Calculated properties

K6HfF12 in R-3; DFT-r2SCAN; volume: 19.2 Å³/atom